With r2SCAN+rVV10, we obtain for O1-NiO2 (+1.5% equibiaxial strain in (0001), other strain components zero) a calculated band gap of 1.2 eV.